r2SCAN meta-GGA predicts that the Zr-doped (10-12)[1-210] symmetric tilt GB in hcp Ru (replacing ruthenium 3.4 Å from the grain-boundary plane, one solute atom for every 0.69 nm²) (remark: this method missed its lab check) has a segregation energy from a substitutional site in bulk Ru (negative if bound) of -0.29 eV.